Calculated properties

Hf2ZrNbS8 [Pm], sheet, 1 layer / vdW-DF3-opt2 (remark: doubtful: it includes the strain energy of another functional's geometry) / formation enthalpy -1.49 eV per atom
cubic MgIn5O8 [F-43m] / SevenNet-0 (machine-learned potential) / Poisson's ratio (Hill) 0.365 / polycrystalline P-wave velocity 5.461 km s⁻¹ / shear sound speed (polycrystalline) 2.515 km s⁻¹ / Debye temperature from elastic constants 349.4 K
HfFePd6 [P63/mmc] / PBEsol+DMFT / long-time d-shell moment in the paramagnet (maximum over sites) 3.008 μB / largest instantaneous d-shell magnetic moment 3.111 μB
tetragonal VFe6Ga [P4/mmm], cadmium incorporated on the gallium sublattice, site fraction 1/4 / PET-OMat-S (machine-learned potential) / substitution energy 1.92 eV